Computed values

compound & system & functional & remark & Et − EV (+6/+5, m-HfO2) [eV] \\
\hline
O vacancy with 2 N in place of 2 O beside it near the interface of monoclinic HfO2(001) on amorphous SiO2 & located in the monoclinic-phase HfO2, 0.7 Å off interface #1 & HISS & one site in one model; involves a charge at which two N have bonded as N2 or its anion; the defect moves or rebonds away from this site; the same calculation in HSE06 missed its lab check & 0.75 \\